Computed values

monoclinic LaTeF in C2/m by HSE -> atomic volume 28.7 Å³/atom